Computed values

1. Fe1 Rb1 S2 (Immm): r2SCAN+rVV10 hole effective mass along the b axis 0.69 m_e, hole effective mass along the a axis 1.0 m_e, m_h* (∥ c) 8.9 m_e